DFT results

GaAl3B2Sb6 (P3m1, trigonal) by DFT-PBEsol => mean atomic volume 25.3 A^3/atom
WMoO6 (R3m), +1% uniaxial strain along [0001] by AM05 => theoretical smallest direct gap 1.888 eV
Ta5Nb3Se4 (I4mm, tetragonal) by optB88-vdW (remark: doubtful: it includes the strain energy of another functional's geometry) => E_form -0.50 eV atom⁻¹
Ta2W4Mo (R-3m, rhombohedral), +0.8% uniaxial strain along [0001] by PET-MAD-S 1.6 (machine-learned potential) => mean atomic volume 16.5 A^3/atom
TaNi6Cd (P4/mmm), on the lattice of TaNi6In by DFT (r2SCAN) => phonon resistivity ρph perpendicular to c at T = 300 K 15.74 μΩ cm, phonon-induced electrical resistivity in the c direction at 300 K 33.55 μΩ cm, electron-phonon coupling strength λ 0.135, electron mean free path at 300 K 11.94 nm
Mg3ZnSe3Te (Pm, monoclinic), on the lattice of Cd3ZnSe3Te by PET-OMat-S (machine-learned potential) => min. optical phonon freq. at Γ (imag. as negative) 51.02 cm^-1
AgCuZnTiSe4 (I-4) by PET-OMat-S (machine-learned potential) => E_form -0.58 eV atom⁻¹
MoRu2 (C2/c, monoclinic) by SOGGA => mean atomic volume 13.9 A^3/atom
GaAlNAs (Cc, monoclinic) by DFT (r2SCAN) => E_form -0.65 eV atom⁻¹
Ti4Ga3Si5 (Cm) by DFT (r2SCAN) => min. optical phonon freq. at Γ (imag. as negative) 119.4 cm^-1
cinnabar CdTe (P3121), +1.2% biaxial strain in the (10-10) plane by hybrid DFT (HSE06) => theoretical band gap 0.95 eV [expt.: unstrained CdTe (phase not stated): band gap 1.5 eV (rounded value)]
MgCdCu4O6 (Pmm2, orthorhombic) by MACE-MPA-0 (machine-learned potential) => E_form -1.09 eV atom⁻¹